Simulation summary

* MoCaO4 (C2/c, No. 15), Ge-on-Mo substitution, 1 in every 4 substituted: r2SCAN energy of substitution 6.41 eV
* ordered PbSe0.25Te0.75 (Pmmm, No. 47), Ga-on-Pb substitution (site 2 of 3), 1 in every 16 substituted: mBEEF (remark: doubtful: it includes the strain energy of another functional's geometry) energy of substitution 1.00 eV